- Tm-doped antipolar orthorhombic Pbca ZrO2 with 6.25% Tm on the cation sites and 1.56% charge-compensating O vacancies on the O sites, stress-free, one quasi-random Zr30Tm2O63 cell: r²SCAN+rVV10 effective coordination number of thulium 6.4, average bond length l_av of Tm 2.239 Å, effective coordination number of zirconium 6.7, average bond length l_av of Zr 2.147 Å, effective coordination number of oxygen 3.4, average bond length l_av of O 2.149 Å